Calculated properties

Ta-W-Pt compound Ta3W2Pt5 (P4/mmm, no. 123), (001) biaxial strain, ε∥ = -2.25%, ε⊥ = 0 / PET-OMAD-S (machine-learned potential) / E_strained − E_unstrained: 34.64 meV per atom / mean in-plane stress (negative in compression): -16.34 GPa
PbSe (lead selenide), nanosheet, in-plane uniaxial ε = -1%, ⊥ shortest lattice translation / PET-OMat-S (machine-learned potential) / E_strained − E_unstrained: 0.468 meV per atom / 2D uniaxial stress σ (positive in tension): -0.306 N/m
La-Ni compound LaNi3 (R-3m, no. 166), +2% [1-100] uniaxial strain, lateral dimensions fixed / PET-OMat-S (machine-learned potential) / E_strained − E_unstrained: 3.050 meV per atom / σ (uniaxial, tension positive): 3.125 GPa
ordered AsSbSe0.5Te2.5 (Pm, no. 6), +1% equibiaxial strain in (001) / SevenNet-0+D3(BJ) (machine-learned potential) / E_strained − E_unstrained: 0.806 meV per atom / mean in-plane stress (negative in compression): 0.453 GPa
zinc-blende CdTe (F-43m), -1.6% uniaxial strain along [001] / PBE / E_strained − E_unstrained: 0.698 meV per atom / σ (uniaxial, tension positive): -0.363 GPa
Co2NiSi6 (cobalt nickel silicide) (Immm, no. 71), +1.5% [001] uniaxial strain, lateral dimensions fixed / MACE-MPA-0 (machine-learned potential) / E_strained − E_unstrained: 2.767 meV per atom / σ (uniaxial, tension positive): 4.403 GPa
scotlandite (PbSO3), +1.5% equibiaxial strain in (010) / PET-MAD-S 1.6 (machine-learned potential) / E_strained − E_unstrained: 2.113 meV per atom / mean in-plane stress (negative in compression): 1.452 GPa
ordered Si0.5Ge0.5 (P3m1, no. 156), -2% axial strain in the [0001] direction / r2SCAN / E_strained − E_unstrained: 4.742 meV per atom / σ (uniaxial, tension positive): -3.558 GPa
zinc-blende AlAs (F-43m), -2.4% uniaxial strain along [001] / CHGNet 0.3.0 (machine-learned potential) / E_strained − E_unstrained: 0.521 meV per atom / σ (uniaxial, tension positive): -0.350 GPa
Mg2Cd4Se3Te3 (P3m1, no. 156), -2.4% axial strain in the [11-20] direction / MACE-MPA-0+D3(BJ) (machine-learned potential) / E_strained − E_unstrained: 2.015 meV per atom / σ (uniaxial, tension positive): -0.867 GPa
ordered In0.5Al0.5P0.5As0.5 (P3m1, no. 156), -2.4% equibiaxial strain in (0001) / PET-OMAD-S (machine-learned potential) / E_strained − E_unstrained: 12.33 meV per atom / mean in-plane stress (negative in compression): -3.484 GPa
stannite Cu2CdGeSe4 (I-42m, no. 121), +1.5% equibiaxial strain in (110) / PBEsol / E_strained − E_unstrained: 3.361 meV per atom / mean in-plane stress (negative in compression): 1.629 GPa